Computed values

Calculations on a C atom (bonded to 3 H and C) of intact adsorbed acetic acid on bare Si0.5Ge0.5(100) in the p(2×2) buckled-dimer reconstruction (surface concentration Γ = 0.82 nm⁻²) with r2SCAN ΔSCF on r2SCAN+rVV10 geometries (remark: one random arrangement of the alloy; less sure, as electrons probably drifted into a level that the hole pulls down) yield a C 1s binding energy (referenced to the vacuum level of the adsorbate-free surface, calibrated to one measured line) of 291.37 eV.